When (0001) cleavage through a layer of substitutional Cu on Ru sites in hexagonal Ru (space group P6$_3$/mmc, #194) (copper sheet concentration 7.9/nm², equivalent to 1 in every 2 primitive planar cells, neutral supercell, to be split at an interlayer distance of 2.13 Å, Cu in the still intact crystal) is calculated with r2SCAN (remark: r2SCAN probably overstates the clean faces' magnetism), the Cu Bader charge is 0.07 e, the closest Cu-Ru contact is 2.626 Å and the expansion perpendicular to the sheet is -0.10 Å. We ran RPBE on cubic Fe (space group Im$\bar{3}$m, #229) ((123)[11$\bar{1}$] shear loading, all other σ$_{ij}$ = 0) (remark: functionals differ widely for this metal) and found that its shear stress based on instantaneous area at a shear strain γ of 19.2% is 8.49 GPa, its shear stress based on instantaneous area at a shear strain γ of 20.1% is 8.41 GPa and its shear stress based on instantaneous area at a shear strain γ of 21% is 8.03 GPa.